Formula; Symmetry; System; Theory; Result
orthorhombic NdPt3Si2; #74; -; PBEsol; "density 12.79 g/cm³; states at Fermi level 0.52 per eV per atom"
Ta3Os2Ir5Cu10; P4/mmm; -; PBE; "density 15.28 g/cm³; energy above competing phases 56 meV/atom; cohesive energy 5.87 eV/atom; states at Fermi level 0.44 per eV per atom"
orthorhombic KCa2InBr6; #38; -; r2SCAN+rVV10; "density 3.76 g/cm³; energy above competing phases 1 meV/atom; cohesive energy 3.63 eV/atom"
rhombohedral CdMn3FeTaO8; #160; -; r2SCAN; "density 6.26 g/cm³; cohesive energy 5.35 eV/atom"
monoclinic PtAuSe3; #12; -; r2SCAN+rVV10; "density 8.67 g/cm³; energy above competing phases 32 meV/atom; cohesive energy 3.88 eV/atom"
Ba12Cr10O25(BO3)2; P-6m2; -; r2SCAN+U; "density 5.57 g/cm³; energy above competing phases 85 meV/atom; states at Fermi level 0.21 per eV per atom"
tetragonal Y2Bi; #139; ISPIN = 1; r2SCAN; "density 7.27 g/cm³; cohesive energy 4.23 eV/atom; states at Fermi level 1.26 per eV per atom"
triclinic FeVMoO7; #2; -; r2SCAN; "density 3.66 g/cm³; cohesive energy 5.61 eV/atom"
tetragonal Ca4Sb2Te; #122; -; r2SCAN+rVV10; "density 4.20 g/cm³; energy above competing phases -21 meV/atom; cohesive energy 3.86 eV/atom"
trigonal Ca3Ni2Be2P4; #164; -; r2SCAN; "density 3.37 g/cm³; cohesive energy 4.28 eV/atom; states at Fermi level 0.31 per eV per atom"
NiMnF6; P-31c; -; r2SCAN+U; "density 4.28 g/cm³; energy above competing phases 14 meV/atom"
calcite-type VBO3; -; -; PBE; "density 4.01 g/cm³; cohesive energy 6.50 eV/atom; states at Fermi level 0.40 per eV per atom"
NaVF3; Pnma; -; r2SCAN+U; "density 3.57 g/cm³; energy above competing phases -11 meV/atom"
NaHSe; Ama2; -; r2SCAN; "density 2.31 g/cm³; cohesive energy 2.68 eV/atom"
monoclinic MoSeBr3; #12; -; r2SCAN+rVV10; "density 5.22 g/cm³; cohesive energy 3.23 eV/atom"
orthorhombic EuCr2B6; #71; -; r2SCAN; "density 6.36 g/cm³; energy above competing phases -1 meV/atom; cohesive energy 5.62 eV/atom; states at Fermi level 0.38 per eV per atom"
monoclinic CoRuSi2; #4; -; r2SCAN; "density 7.47 g/cm³; energy above competing phases 15 meV/atom; cohesive energy 5.64 eV/atom"
rhombohedral SnP2S6; #146; -; rev-vdW-DF2; "density 3.05 g/cm³; energy above competing phases -14 meV/atom"
tetragonal Sr8Cu4Mn3O20; #123; -; r2SCAN+rVV10; "density 5.46 g/cm³; energy above competing phases 129 meV/atom; cohesive energy 5.03 eV/atom; states at Fermi level 0.19 per eV per atom"
orthorhombic CuV2O6; #65; -; r2SCAN; "density 2.13 g/cm³; energy above competing phases 52 meV/atom; cohesive energy 5.44 eV/atom"
triclinic Pr5C2Cl9; #2; -; r2SCAN+rVV10; "density 4.57 g/cm³; energy above competing phases -11 meV/atom"
tetragonal Cu2VO4; #141; -; r2SCAN; "density 5.13 g/cm³; cohesive energy 5.00 eV/atom; states at Fermi level 0.243 per eV per atom"
tetragonal LaFeRuSi2; #119; -; r2SCAN; "density 6.74 g/cm³; cohesive energy 5.52 eV/atom; states at Fermi level 0.57 per eV per atom"
perovskite-type LaRh3B; -; -; PBE; "density 9.72 g/cm³; energy above competing phases -41 meV/atom; cohesive energy 6.22 eV/atom; states at Fermi level 0.87 per eV per atom"